Computed values

When NiAg₃ (P4/mmm) is calculated with PBEsol, the length of lattice vector a is 2.817 Å, the length of lattice vector c is 7.563 Å, the density is 10.58 g/cm³, the mean NN distance is 2.677 Å, the shortest bond length from Ni to its first coordination sphere is 2.631 Å and the d_max from Ni to its first coordination shell is 2.817 Å.
We ran PBE+U on Co₅AgF₁₂ (Cmmm) and found that its length of lattice vector a is 6.755 Å, its b-axis length is 6.780 Å and its length of lattice vector c is 9.852 Å.
When FeNi₃Si₂O₈ (Pmc2₁) is calculated with PBE+U, the length of lattice vector a is 6.045 Å, the b-axis length is 4.778 Å and the length of lattice vector c is 10.36 Å.
When WMoS2Se2 (P-6m2) (-4.5% biaxial strain in the (0001) plane) is calculated with PBE+D3(BJ), the length of lattice vector a is 3.067 Å, the length of lattice vector c is 12.67 Å, the density is 8.077 g/cm³, the mean NN distance is 2.443 Å, the shortest bond length from S to its first coordination sphere is 2.392 Å and the d_max from S to its first coordination shell is 2.392 Å.
When CsSb₂Se₆ (Fd3̄m) (at 3 GPa) is calculated with PBE, the length of lattice vector a is 13.21 Å, the density is 4.898 g/cm³, the mean NN distance is 2.770 Å, the shortest bond length from Se to its first coordination sphere is 2.655 Å, the d_max from Se to its first coordination shell is 2.655 Å and the change in cell volume is -8.145 %.
We ran PBE+D3(BJ) on nevskite (BiSe) (P3̄m1) and found that its length of lattice vector a is 4.221 Å, its length of lattice vector c is 22.64 Å, its density is 8.212 g/cm³, its mean NN distance is 2.935 Å, its shortest bond length from Se to its first coordination sphere is 2.871 Å and its d_max from Se to its first coordination shell is 3.090 Å. Experiment gives it a = 5.99 Å (298 K) and a density of 8.31 g/cm³ (nevskite, from X-ray cell).
When IrSnO₄ (Cmmm) is calculated with PBE, the length of lattice vector a is 6.638 Å, the b-axis length is 6.662 Å, the length of lattice vector c is 3.231 Å, the density is 8.715 g/cm³, the mean NN distance is 2.025 Å and the shortest bond length from Ir to its first coordination sphere is 2.010 Å.
When Nd₂Ni₂O₅ (Pbam) is calculated with PBE+U, the length of lattice vector a is 5.758 Å, the b-axis length is 9.928 Å and the length of lattice vector c is 3.933 Å.